According to DD-r2SCAN, a carbon–carbon defect pair (C_O–C_O) in o-hafnium dioxide [#29] (lowest-energy configuration for each charge state) (remark: not checked against measurements) has an Ω_rel at q = 0 of 6.8 Å³, a rate of change of formation energy with (001) in-plane biaxial tensile strain at charge 0 of -374 meV/% and a slope of defect formation energy vs. axial tensile strain, uniaxial stress in the [100] direction, q = 0 of -147 meV/%.

According to r²SCAN, a gold interstitial defect (Au_i) in 4H-carborundum (lowest-energy configuration for each charge state) (remark: not checked against measurements) has a relaxation volume in charge state -1 with the Fermi level at the valence band maximum of 21.4 Å³, a relaxation volume ΔV_rel of the -1 charge state, Fermi energy at the conduction band edge of 21.0 Å³, a rate of change of the formation energy with equibiaxial tensile strain in (001), charge -1, Fermi level at the top of the valence band of -429 meV/%, a strain derivative of the defect formation energy for uniaxial stress along [100] (tensile strain positive), charge state -1, EF at the VBM, minimum over defect orientations of -176 meV/% and a formation energy change per unit tensile strain under [100] uniaxial stress, highest value over orientations, q = -1, EF at the valence band maximum of -169 meV/%.